Calculated properties

Formula & Theory & Remark & Result \\
\hline
amorphous Ge32Se44S24 & r2SCAN+rVV10 & a learned potential made the glass & vibrational specific heat (harmonic, T = 500 K) 0.368 J g⁻¹ K⁻¹; vibrational specific heat (harmonic, T = 600 K) 0.371 J g⁻¹ K⁻¹ \\
non-crystalline Si$_{0.69}$Al$_{0.31}$O$_{0.49}$N$_{0.91}$ & r2SCAN+rVV10 & a learned potential made the glass & vibrational specific heat (harmonic, T = 100 K) 0.186 J g⁻¹ K⁻¹; vibrational specific heat (harmonic, T = 150 K) 0.343 J g⁻¹ K⁻¹; vibrational specific heat (harmonic, T = 200 K) 0.488 J g⁻¹ K⁻¹; vibrational specific heat (harmonic, T = 250 K) 0.613 J g⁻¹ K⁻¹; vibrational specific heat (harmonic, T = 300 K) 0.717 J g⁻¹ K⁻¹; vibrational specific heat (harmonic, T = 400 K) 0.872 J g⁻¹ K⁻¹ \\
a-Mo$_{58}$Cu$_{23}$Zr$_{19}$ & r2SCAN & a learned potential made the glass & vibrational specific heat (harmonic, T = 100 K) 0.187 J g⁻¹ K⁻¹; vibrational specific heat (harmonic, T = 150 K) 0.232 J g⁻¹ K⁻¹; vibrational specific heat (harmonic, T = 200 K) 0.253 J g⁻¹ K⁻¹; vibrational specific heat (harmonic, T = 250 K) 0.264 J g⁻¹ K⁻¹; vibrational specific heat (harmonic, T = 300 K) 0.270 J g⁻¹ K⁻¹; vibrational specific heat (harmonic, T = 400 K) 0.276 J g⁻¹ K⁻¹ \\
non-crystalline Hf$_{0.65}$Si$_{0.35}$O$_{0.8}$N$_{0.8}$ & r2SCAN+rVV10 & a learned potential made the glass & vibrational specific heat (harmonic, T = 100 K) 0.118 J g⁻¹ K⁻¹; vibrational specific heat (harmonic, T = 150 K) 0.177 J g⁻¹ K⁻¹; vibrational specific heat (harmonic, T = 200 K) 0.226 J g⁻¹ K⁻¹; vibrational specific heat (harmonic, T = 250 K) 0.266 J g⁻¹ K⁻¹; vibrational specific heat (harmonic, T = 300 K) 0.297 J g⁻¹ K⁻¹; vibrational specific heat (harmonic, T = 400 K) 0.341 J g⁻¹ K⁻¹ \\